- amorphous InGaZnO4 of low density (4.75 g/cm³), In atom (bonded to 4 O; to 5 O without the defect; 2.45 Å from the defect) at an O vacancy (charge 0; the missing O was bonded to 2 In and 1 Ga; nearest metals Ga at 1.6 Å, In at 1.8 Å, In at 2.4 Å, Ga at 3.4 Å and In at 3.6 Å): LAK on r2SCAN geometries (remark: such values missed their lab check, which had only other elements; a learned potential made the glass) quadrupole coupling C_Q of ¹¹⁵In -202 MHz